Task: estimate the SG4 result for K3SeO4H (#215).
Answer: lowest q = 0 optical phonon frequency ν_opt (minus sign if imaginary) 74.99 cm^-1, mean clamped-ion dielectric constant 2.551, long-wavelength index of refraction (isotropic average) 1.597 and Δn (ne − no) 0.000

Q: What does r2SCAN give for CoPt2NiSi2 (R3m) (+1.5% biaxial strain in the (0001) plane, other dimensions held)?
A: The lowest q = 0 optical phonon frequency ν_opt (minus sign if imaginary) is 93.74 cm^-1.